Computed values

formula, system, method, remark, result
interstitial C at the coincidence interface of tetragonal MoSi2(110) with bcc Ta(110), "one solute atom per 1.06 nm², matched at 3:7 surface cells, rotated by 24.7°, Ta strained by 1.4% and -3.1%", r²SCAN, "this method missed its lab check; an idealized interface, with no sites tried inside the Ta; the conductor would break within itself first", "Rice-Wang ΔW_sep per solute, solute retained on the cleaved MoSi₂ surface (< 0 embrittling) 0.72 eV; solute-induced change in the work of separation per unit area, with the solute left on the MoSi₂ fracture surface 0.11 J/m²"
"F-doped amorphous In-Ga-O (one F_O, In:Ga = 1:5)", "3-fold O site, pre-defect bonds to Ga of 1.85/1.90/1.91 Å", DD-PBE0, a learned potential made the glass; not checked against measurements; one site in one model, "energy of the oxygen vacancy filling reaction with half a molecule of F₂ (defect charge 0 unfilled and +1 filled, Fermi level at the conduction band minimum, negative if favoured) -3.28 eV; energy of the oxygen vacancy filling reaction with half a molecule of F₂ (defect charge +2 unfilled and +1 filled, Fermi level at the conduction band minimum, negative if favoured) -4.82 eV"